Computed values

InGaZnO4 [P2/m], Sn on In's site next to a vacancy of Zn, an ordered alloy
functional: PBE0
remark: the host may rearrange around Sn_In–v_Zn(+1); Sn_In–v_Zn can rearrange into a lower defect
(−/+) level relative to the valence band maximum: 1.23 eV

Na₃SbO₃ (310) [I4̄3m], terminated by Na (out of NaO) over O (out of NaO), Sb, Na (out of NaSb), half a plane of Na₂O₂, O, Na (out of NaO), Na (out of NaO), O (out of NaO), O (out of NaO) and O, from the bulk band edges
functional: r2SCAN
IP: 4.28 eV

24R-silicon carbide, interstitial lithium atom (Liᵢ), in the growth environment that most promotes this defect
functional: r²SCAN with HSE06 band edges
ΔHf (EF = E_VBM + Eg/2): 1.20 eV

Mg(NH3)(H5BN)2 [P21/c], (100) surface, ending in half a plane of H over half a plane of H, N, half a plane of H and B
functional: r²SCAN+rVV10
outward relaxation of surface H atoms relative to the slab center: -0.19 Å

Ag2B2SeS3 [C2], S on Se's site, in the growth that favours it most
functional: r²SCAN with HSE06 band edges
remark: further charges may be stable; Its formation energy is below zero at every Fermi level, so either the crystal takes up this defect in bulk, or a competing phase that would limit it isn't listed
ΔHf (EF = E_VBM + Eg/2): -0.22 eV

europium aluminum borate (110) [C2], terminated by O over O and Al, from the bulk band edges
functional: HSE06
IP: 9.56 eV

LaMgFe2Al7 [Pbam], (100) surface, ending in Al over Mg
functional: r2SCAN
magnetization integrated within the sphere around each topmost Fe atom: 2.10 μ_B

europium perchlorate (101̄0) [P6₃/m], terminated by half a plane of O over half a plane of O and Cl
functional: r2SCAN
magnetization integrated within the sphere around each topmost Eu atom: 6.11 μ_B